orthorhombic SrBi2Nb2O9 (No. 36) by r2SCAN+rVV10 => net spin moment 0.00 Bohr magnetons per atom
cubic SrB6 (No. 221) by r2SCAN => net spin moment 0.00 Bohr magnetons per atom
cubic PdAsSe (No. 198) by r2SCAN+rVV10 => net spin moment 0.00 Bohr magnetons per atom
γ2′-AuCd by r2SCAN => net spin moment 0.00 Bohr magnetons per atom